PBEsol gives a neutral C vacancy (next to 3 Ni and 6 Ti) in TiNiC (P-62m) (27-atom cell) an electronic density of states near the Fermi level (within about 0.4 eV) of 0.598 states/eV per atom.
r2SCAN predicts that neutral antisite Pt on the Sn sublattice in intermetallic Pt<sub>4</sub>GaSn (P4/mmm) (24 atoms/cell) has an electronic density of states near the Fermi level (within about 0.4 eV) of 0.480 states/eV per atom.
GFN1-xTB (tight binding) predicts that I substituting for Se (next to 1 Ca and 3 Mo) in CaMo6Se8 (R-3) (1 in 16) has an electronic density of states near the Fermi level (within about 0.4 eV) of 0.683 states/eV per atom.
HSE12s gives neutral antisite Se on the Ag sublattice in Ag<sub>2</sub>SbTe<sub>2</sub>Se (Cm) (36 atoms/cell) (remark: doubtful: the average over energy may be far from the value at the Fermi level itself, and can even change the other way) an electronic density of states near the Fermi level (within about 0.4 eV) of 0.484 states/eV per atom.
BEEF-vdW gives a substitutional Se impurity at the Po site (next to 2 La and 4 Y) in Y<sub>3</sub>LaPo<sub>4</sub> (Pm-3m) (site fraction 1/16) an electronic density of states near the Fermi level (within about 0.4 eV) of 0.753 states/eV per atom.
HSE06 predicts that a substitutional P impurity at the As site (9-fold site) in CaPd<sub>6</sub>As<sub>4</sub> (calcium palladium arsenide) (P-6m2) (site fraction 1/12) has an electronic density of states near the Fermi level (within about 0.4 eV) of 0.396 states/eV per atom.
r2SCAN+rVV10 predicts that a neutral Ge-site vacancy in HfFe<sub>4</sub>Ge<sub>2</sub> (hafnium iron germanide) (P4<sub>2</sub>/mnm) (28 atoms/cell) has an electronic density of states near the Fermi level (within about 0.4 eV) of 0.645 states/eV per atom, a spin polarization near the Fermi level of -34.29 %, a total spin magnetic moment of the cell of 39.05 μB and a largest local magnetic moment (spin contribution) of 2.849 μB.
BEEF-vdW predicts that a neutral Cu interstitial in V<sub>2</sub>W<sub>2</sub>S<sub>5</sub>Te<sub>3</sub> (P3m1) (36 atoms/cell) has an electronic density of states near the Fermi level (within about 0.4 eV) of 0.401 states/eV per atom, a spin polarization near the Fermi level of -24.28 %, a total spin magnetic moment of the cell of 3.695 μB and a largest local magnetic moment (spin contribution) of 0.730 μB.
r2SCAN+D3(BJ)-ATM+SOC gives intermetallic Ce<sub>2</sub>Cu<sub>2</sub>In (P4/mbm) (remark: doubtful: the average over energy may be far from the value at the Fermi level itself, and can even change the other way) an electronic density of states near the Fermi level (within about 0.4 eV) of 3.228 states/eV per atom.
mBEEF predicts that Ti substituting for Zr in Zr2Pd9Zn (P4/mmm) (1 in 4) has an electronic density of states near the Fermi level (within about 0.4 eV) of 0.512 states/eV per atom.
PBEsol gives neutral antisite Ni on the Zn sublattice in intermetallic Ti<sub>2</sub>Ni<sub>9</sub>Zn (P4/mmm) (48 atoms/cell) (remark: doubtful) an electronic density of states near the Fermi level (within about 0.4 eV) of 0.882 states/eV per atom, a total spin magnetic moment of the cell of 5.504 μB and a largest local magnetic moment (spin contribution) of 0.729 μB.
rVV10 gives a neutral S-site vacancy (site 1 of 4) in VMo<sub>2</sub>TaS<sub>8</sub> (vanadium molybdenum tantalum sulfide) (P-6m2) (36 atoms/cell) an electronic density of states near the Fermi level (within about 0.4 eV) of 0.333 states/eV per atom, a spin polarization near the Fermi level of -15.71 %, a total spin magnetic moment of the cell of 3.652 μB and a largest local magnetic moment (spin contribution) of 0.800 μB.
LDA gives intermetallic Nb<sub>2</sub>AgAuIn<sub>2</sub> (Amm2) an electronic density of states near the Fermi level (within about 0.4 eV) of 0.919 states/eV per atom.
r2SCAN predicts that intermetallic CaBi (P4/mmm) has an electronic density of states near the Fermi level (within about 0.4 eV) of 0.337 states/eV per atom.
MGGAC predicts that a neutral Nb-site vacancy (site 4 of 4) in MoNb<sub>4</sub>CN<sub>4</sub> (P3m1) (40 atoms/cell) has an electronic density of states near the Fermi level (within about 0.4 eV) of 0.257 states/eV per atom.
PBEsol predicts that a substitutional vanadium impurity at the Sn site in D019 SnTi<sub>3</sub> (P6<sub>3</sub>/mmc) (site fraction 1/6) has an electronic density of states near the Fermi level (within about 0.4 eV) of 1.194 states/eV per atom.
r2SCAN+SOC predicts that a neutral Ag-site vacancy (8-fold site) in intermetallic Pd<sub>7</sub>Ag<sub>6</sub> (R-3m) (52 atoms/cell) has an electronic density of states near the Fermi level (within about 0.4 eV) of 0.578 states/eV per atom.
WC gives monoclinic WP<sub>2</sub> (remark: doubtful: the average over energy may be far from the value at the Fermi level itself, and can even change the other way) an electronic density of states near the Fermi level (within about 0.4 eV) of 0.321 states/eV per atom.
r2SCAN-L predicts that NbW<sub>4</sub>S<sub>10</sub> (niobium tungsten sulfide) (Cm) has an electronic density of states near the Fermi level (within about 0.4 eV) of 0.242 states/eV per atom.
rev-vdW-DF2 gives intermetallic Zr<sub>3</sub>NbAl<sub>12</sub> (P4mm) an electronic density of states near the Fermi level (within about 0.4 eV) of 0.303 states/eV per atom.
HSE06 predicts that a neutral La-site vacancy (12-fold site) in intermetallic LaAuAl (Imm2) (24 atoms/cell) has an electronic density of states near the Fermi level (within about 0.4 eV) of 0.492 states/eV per atom.
HSE06 predicts that a neutral Au interstitial in Pd3Au12In (P4/mmm) (32-atom cell) has an electronic density of states near the Fermi level (within about 0.4 eV) of 0.234 states/eV per atom.
r2SCAN+rVV10 predicts that a neutral Mn-on-Zn antisite in Mn2ZnC (P63/mmc) (32-atom cell) has an electronic density of states near the Fermi level (within about 0.4 eV) of 0.377 states/eV per atom, a spin polarization near the Fermi level of -35.24 % and a total spin magnetic moment of the cell of 42.98 μB.
r2SCAN predicts that a substitutional Zn impurity at the Ag site in intermetallic Zr<sub>6</sub>AuAg (Pm-3) (site fraction 1/4) has an electronic density of states near the Fermi level (within about 0.4 eV) of 1.002 states/eV per atom.
PBEsol gives a neutral Fe-on-Cr antisite in CrFe2Ni5 (I4/mmm) (32-atom cell) (remark: doubtful) an electronic density of states near the Fermi level (within about 0.4 eV) of 0.971 states/eV per atom, a spin polarization near the Fermi level of -50.00 %, a total spin magnetic moment of the cell of 27.27 μB and a largest local magnetic moment (spin contribution) of 2.643 μB.
HSE06 gives intermetallic Pd<sub>8</sub>Cd<sub>3</sub>Ga (P1) an electronic density of states near the Fermi level (within about 0.4 eV) of 0.239 states/eV per atom and an excess enthalpy over a mechanical mixture of C2/m Pd<sub>2</sub>Cd and C2/m Pd<sub>2</sub>Ga of -0.275 meV/atom.
r2SCAN gives TiMo<sub>2</sub>Ge<sub>6</sub> (titanium molybdenum germanide) (C222) an electronic density of states near the Fermi level (within about 0.4 eV) of 0.378 states/eV per atom.
r2SCAN gives a substitutional Pb impurity at the Si site in B2 FeSi (site fraction 1/16) (remark: doubtful: the average over energy may be far from the value at the Fermi level itself, and can even change the other way) an electronic density of states near the Fermi level (within about 0.4 eV) of 0.480 states/eV per atom.
r2SCAN+SOC gives Si<sub>3</sub>GeSn<sub>2</sub> (P3m1) an electronic density of states near the Fermi level (within about 0.4 eV) of 0.161 states/eV per atom.
MS-B86bl gives intermetallic Mg<sub>4</sub>Sc<sub>5</sub>Al (P4/mmm) an electronic density of states near the Fermi level (within about 0.4 eV) of 0.877 states/eV per atom.
PBEsol predicts that a neutral Pt-site vacancy (site 1 of 5) in intermetallic TaVPt<sub>14</sub> (P4/mmm) (32 atoms/cell) has an electronic density of states near the Fermi level (within about 0.4 eV) of 1.012 states/eV per atom.
r2SCAN+SOC predicts that Ge<sub>3</sub>Si<sub>3</sub>C<sub>4</sub> (C2) has an electronic density of states near the Fermi level (within about 0.4 eV) of 0.121 states/eV per atom.